{"formula": "hexagonal TiB2", "sg": "P6/mmm, hexagonal", "case": "Ga_{i} migration", "xc": "r²SCAN", "remark": "not checked against measurements", "migration barrier within the (001) plane [eV]": 3.02, "migration energy for three-dimensional diffusion [eV]": 3.22, "true interstitial energy above the ground-state configuration on a host lattice site [eV]": 2.56, "direct interstitial hopping barrier (no intermediate substitutional configuration) [eV]": 0.47}